First-principles data

Co3CuBeSi3 [R3]
functional: r2SCAN meta-GGA
formation enthalpy: -0.31 eV atom⁻¹

CuBeO2 [Pna21]
functional: r2SCAN+U
formation enthalpy: -1.78 eV atom⁻¹